Computed values

We ran PBE+D3(BJ) on Na3AsSe4 (P-421c) (+2.25% biaxial strain in the (001) plane) and found that its electron effective mass is 0.47 m0.
We ran GGA-PBE on CsLuTi2O6 (Amm2) and found that its electron effective mass is 1.37 m0.
When H2GeMoO6 (R-3, #148) is calculated with GGA-PBE, the electron effective mass is 1.38 m0.
We ran vdW-DF-cx on Al2Y2BN5 (R3m, #160) and found that its electron effective mass is 0.22 m0.
When Al3GaAs4 (Cm, #8) (+3% shear strain between [001] and [010]) is calculated with revPBE+D3(BJ), the electron effective mass is 0.14 m0.
As measured, unstrained ZnSe (F-43m) has an electron mass of 0.16 m_e (298 K, density-of-states). When hexagonal zinc selenide (-1.5% biaxial strain in the (0001) plane) is calculated with GLLB-SC, the electron effective mass is 0.12 m0.
We ran RPBE on Sn3ZrC4 (P-43m, #215) (+1.5% uniaxial strain along [001], other dimensions held) and found that its electron effective mass is 0.39 m0.
When BaSrIn2As2 (Pm) is calculated with GGA-PBE, the electron effective mass is 0.36 m0.
We ran r²SCAN on NbTaLi2O6 (Pmm2, #25) and found that its electron effective mass is 0.59 m0.
We ran AM05 on LuNbO4 (lutetium niobate) (P-4m2, #115) (remark: doubtful) and found that its electron effective mass is 0.59 m0.
We ran GGA-PBEsol on Hf2LaKO6 (P4/mmm, #123) and found that its electron effective mass is 0.56 m0.
When AlGaInP3 (Cm, #8) is calculated with GGA-PBEsol (remark: doubtful), the electron effective mass is 0.35 m0.
When GeSiC2 (P-4m2, #115) is calculated with GGA-PBEsol, the electron effective mass is 0.30 m0.
We ran LDA on TaBiCa2O6 (I4/m, #87) (at 8 GPa) and found that its electron effective mass is 0.71 m0.
When Sc2Ge2S5 (P-3m1, #164) is calculated with rev-vdW-DF2, the electron effective mass is 0.38 m0.
When SnZrSr2O6 (I4/m, #87) (-0.75% biaxial strain in the (001) plane) is calculated with r²SCAN, the electron effective mass is 0.54 m0.
We ran r2SCAN+rVV10 on Sb3AsSe3 (R3m, #160) (+2.4% uniaxial strain along [1-100]) (remark: doubtful) and found that its electron effective mass is 2.15 m0.
We ran LAK on Ga2InBN4 (P3m1, #156) (at 4 GPa) and found that its electron effective mass is 0.24 m0.
When ZnMgSSe (Pmm2, #25) (+2% uniaxial strain along [001]) is calculated with GGA-PBE, the electron effective mass is 0.18 m0.
When Be2Cd2S3Se (Pmm2, #25) is calculated with LDA, the electron effective mass is 0.20 m0.
When Ba2YTaO6 (barium yttrium tantalate) (P4/mmm, #123) (+1% uniaxial strain along [110]) is calculated with GGA-PBEsol, the electron effective mass is 0.62 m0.
We ran GGA-PBE on Cs2NaInCl6 (cesium sodium indium chloride) (Fm-3m, #225) (-0.8% biaxial strain in the (001) plane) and found that its electron effective mass is 0.44 m0.
When SbI3Cl8 (P-1) (+1% uniaxial strain along [100]) is calculated with PBE+D3(BJ) (remark: doubtful), the electron effective mass is 1.93 m0.
We ran WC on LiSbS2 (P3m1, #156) and found that its electron effective mass is 0.85 m0.